Simulation summary

formula & system & method & remark & result \\
\hline
interstitial O atom in the vicinity of the a-HfO$_{2}$/a-SiO$_{2}$ interface & in a-HfO$_{2}$, 1.3 Å from interface 1, nearest neighbours 3 Hf (q = +1) and 1 Hf + 1 Si (q = -2) & hybrid DFT (HSE06) & one site in one model; the defect moves or rebonds away from this site; this method missed its lab check & isotropic part of the 17O hyperfine tensor at the atom with the largest spin, charge state +1 -44.5 MHz \\
Zn_Hf near the a-HfO$_{2}$/a-In$_{3}$GaZn$_{2}$O$_{8}$ interface & a-HfO$_{2}$ side, 0.9 Å from interface 2, site with 8 O nearest neighbors & hybrid DFT (HSE06) & one site in one model; this method missed its lab check & isotropic part of the 17O hyperfine tensor at the atom with the largest spin, charge state +1 -68.6 MHz \\
interstitial O atom in the vicinity of the a-HfO$_{2}$/a-InGaZn$_{4}$O$_{7}$ interface & host a-HfO$_{2}$, depth from interface 2: 0.1 Å, bonded neighbors: 1 O at q = +2, 2 Hf and 1 In at q = -2 & hybrid DFT (HSE06) & one site in one model; the defect moves or rebonds away from this site; its depth differs with its charge; this method missed its lab check & isotropic part of the 17O hyperfine tensor at the atom with the largest spin, charge state -1 -64.0 MHz \\
interstitial O atom in the vicinity of the a-HfO$_{2}$/a-Al$_{2}$O$_{3}$ interface & d = 1.7 Å from interface 1 into a-Al$_{2}$O$_{3}$, first shell: 2 Al / 1 Hf (charge +2), 3 Al (charge -2) & hybrid DFT (HSE06) & one site in one model; its depth differs with its charge; this method missed its lab check & isotropic part of the 17O hyperfine tensor at the atom with the largest spin, charge state -1 -58.8 MHz \\
interstitial O atom in the vicinity of the a-Al$_{2}$O$_{3}$/a-In$_{3}$GaZn$_{2}$O$_{8}$ interface & 2.5 Å into the amorphous In3GaZn2O8 from interface 2, bonded to 1 Ga + 2 In + 1 Zn at charge +1, bonded to 3 In + 1 Zn at charge -2 & hybrid DFT (HSE06) & one site in one model; the defect moves or rebonds away from this site; this method missed its lab check & isotropic part of the 17O hyperfine tensor at the atom with the largest spin, charge state +1 -49.4 MHz \\
Zn_Hf near the a-HfO$_{2}$/a-InGa$_{3}$Zn$_{2}$O$_{8}$ interface & a-InGa$_{3}$Zn$_{2}$O$_{8}$ side, 0.1 Å from interface 1, site with 6 O nearest neighbors & hybrid DFT (HSE06) & one site in one model; this method missed its lab check & isotropic part of the 17O hyperfine tensor at the atom with the largest spin, charge state +1 -56.8 MHz \\
a Si vacancy with added H near the interface of amorphous SiO2 on amorphous InGaZnO4 & 1.8 Å into the amorphous SiO2 from interface 1 & hybrid DFT (HSE06) & one site in one model; this method missed its lab check & isotropic part of the 17O hyperfine tensor at the atom with the largest spin, charge state +1 -41.0 MHz \\
interstitial O atom in the vicinity of the a-Al$_{2}$O$_{3}$/a-InGaZnO$_{4}$ interface & d = 0.5 Å into a-InGaZnO$_{4}$ (interface 2), coordination 1 O + 1 Zn for charge +2 and 1 Al + 2 In + 1 Zn for charge -2 & hybrid DFT (HSE06) & one site in one model; this method missed its lab check & isotropic part of the 17O hyperfine tensor at the atom with the largest spin, charge state +1 -51.5 MHz \\
interstitial O near the interface of amorphous Al2O3 on amorphous SiO2 & 5.6 Å into the amorphous SiO2 from interface 1, bonded to 1 O + 1 Si at charge +1, bonded to 2 Si at charge -2 & hybrid DFT (HSE06) & one site in one model; this method missed its lab check & isotropic part of the 17O hyperfine tensor at the atom with the largest spin, charge state +1 -60.5 MHz \\
silicon vacancy close to the interface between an Al$_{2}$O$_{3}$ overlayer and 4H-SiC(0001) & Si-face 4H-SiC (0001) with Al$_{2}$O$_{3}$, interface 1, site 0.8 Å inside the 4H-SiC bonded to 3 C atoms and 1 O atoms & hybrid DFT (HSE06) & one site in one model; the defect moves or rebonds away from this site; this method missed its lab check & isotropic part of the 17O hyperfine tensor at the atom with the largest spin, charge state -3 -27.4 MHz \\